According to r²SCAN+rVV10, the reaction AsH2* → AsH* + H* (decomposition of an adsorbed fragment; the group's H moves to a surface As atom that is three or more bonds from its site) at two bonded surface atoms (In-AsH2 and As-H) on otherwise adsorbate-free InAs(110) surface (periodic surface cell, 1.57 nm²) (remark: the surface rearranged as it relaxed) has a Bader charge of the reacting In atom at the transition state of 0.79 e and a Bader charge of the reacting H atom at the transition state of -0.04 e. At the r²SCAN+rVV10 level, the reaction H2(g) + C2H5* → H* + C2H6(g) (exchange with a surface group; the molecule's H atom bonds to the surface group's C atom, and the rest of the molecule stays on the surface) at a surface In atom on otherwise adsorbate-free InN(11-20) surface (H on an adjacent N, 1.40 nm² surface cell) shows a Bader charge of the reacting In atom at the transition state of 1.52 e and a Bader charge of the reacting C atom at the transition state of -0.33 e.